rhombohedral Ta₅Ti₂C₆Si (R3m, no. 160) was studied in SevenNet-l3i5 (machine-learned potential), where its formation energy from the elements equals -0.70 eV atom⁻¹.
hexagonal CdIn₂GeO₆ (P6̄m2, no. 187) was studied in MACE-MPA-0 (machine-learned potential), where its formation energy from the elements equals -1.45 eV atom⁻¹.
Within MACE-MPA-0 (machine-learned potential), trigonal Ta₃Nb₃C₂As₄ (P3̄m1, no. 164) is found to have a formation energy from the elements of -0.29 eV atom⁻¹.
cubic Hf₄CN₃ (Pm3̄m, no. 221) was studied in PBEsol, where its formation energy from the elements equals -1.79 eV atom⁻¹.
Within SevenNet-l3i5 (machine-learned potential), monoclinic Pb₄STe₃ (Pm, no. 6) is found to have a formation energy from the elements of -0.43 eV atom⁻¹.
Within LDA, trigonal TaWS₄ (P3̄m1, no. 164) (remark: doubtful: it includes the strain energy of another functional's geometry) is found to have a formation energy from the elements of -1.12 eV atom⁻¹.
Within PET-OMat-S+D3(BJ) (machine-learned potential), rhombohedral In₂TeSe (R3m, no. 160) is found to have a formation energy from the elements of -0.37 eV atom⁻¹.
Within PBEsol, orthorhombic HfTiN (Pmn2₁, no. 31) is found to have a formation energy from the elements of -1.53 eV atom⁻¹.
TaCo2Al (P4/mmm) was studied in AM05, where its formation energy from the elements equals -0.42 eV atom⁻¹.
Within PBEsol, Mg3Cd5O8 (Pm) (remark: doubtful: it includes the strain energy of another functional's geometry) is found to have a formation energy from the elements of -1.64 eV atom⁻¹.
tetragonal PdNiAl₄ (P4/mmm, no. 123) was studied in SCAN (remark: doubtful: it includes the strain energy of another functional's geometry), where its formation energy from the elements equals -0.53 eV atom⁻¹.
tetragonal Sr₂NbSnO₆ (P4/mmm, no. 123) was studied in PBE (remark: doubtful: it includes the strain energy of another functional's geometry), where its formation energy from the elements equals -2.47 eV atom⁻¹.
trigonal Re₂V₂S₇Te (P3m1, no. 156) was studied in PBE+D3(BJ), where its formation energy from the elements equals -0.64 eV atom⁻¹.
monoclinic InB₂N₃ (C2/m, no. 12) was studied in rev-vdW-DF2 (remark: doubtful: the cells may differ in a second way, such as a distortion that only some of them made, so their differences needn't come from the stated change), where its formation energy from the elements equals -0.48 eV atom⁻¹.
Within rev-vdW-DF2, monoclinic In₇GaTe₄Se₄ (Pm, no. 6) is found to have a formation energy from the elements of -0.37 eV atom⁻¹.
Within PBE, rhombohedral Al₂PAs (R3m, no. 160) is found to have a formation energy from the elements of -0.55 eV atom⁻¹.